{"compound": "ordered Sc0.25Ga0.25Al0.5N", "space_group": "P4mm", "method": "DFT (PBEsol)", "bulk modulus [GPa]": 231}